{"compound": "a-InGaZnO4 model prepared by cooling at 3 K/ps", "system": "In atom (bonded to 6 O at 2.10 to 2.31 Å), defect-free, quenched sample 8", "method": "HSE06 on r2SCAN geometries", "remark": "such values missed their lab check, which had only other elements; a learned potential made the glass", "indium-115 quadrupolar coupling C_Q [MHz]": -283}